| Formula | Symmetry | Case | Method | Remark | Result | lab value |
|---|---|---|---|---|---|---|
| Zr3PtPd2Al3 | P-62m | (10-10) surface, 17.9 Å film | PET-OMat-S (machine-learned potential) | - | surface energy 1.73 J/m2 | - |
| tetragonal hafnium oxide | - | substitutional Fe on the Hf site, sublattice concentration 1/16 | HSE06 | - | theoretical widest gap near the Fermi level 2.136 eV; theoretical gap between filled and empty levels 2.136 eV; net spin moment of the cell 4 μB; largest spin moment on one atom 3.384 μB | undoped HfO2 (phase not stated): band gap 5.6 eV |
| double perovskite La₂MnNiO₆ | P2₁/c, #14 | (010) face, thickness t = 10.8 Å | PBEsol+U | - | magnetic moment 0.50 μB/atom | - |
| PbCdSn2Te4 | P2/m | Sb substituting for Pb, 1 in 4 | PBEsol | - | theoretical gap between filled and empty levels 0.000 eV | - |
| 2H-MoSe2 | P63/mmc | Hf substituting for Mo, 1 in 8 | LDA | doubtful: it includes the strain energy of another functional's geometry | substitution energy -0.31 eV | - |
| neodymium chromate(V) (NdCrO₄) | I4₁/amd, #141 | (110) face, thickness t = 5.1 Å | PBEsol+SOC | - | surface energy 0.62 J/m2 | - |
| Zn₂SnSiN₄ | I4̄, #82 | substitutional Bi on the Sn site, sublattice concentration 1/5 | r2SCAN | - | lattice constant a 4.604 Å; lattice constant c 9.001 Å; mean distance from the doped site to its 4 nearest neighbours 2.212 Å; change in volume per atom 1.407 % | - |
| Pd₂Ni₆N | - | (111) slab, ≈8-Å-thick layer with the outermost Ni substituted by Co, indices in the ordered crystal's lattice basis | HSE06 | doubtful | work function 4.53 eV | - |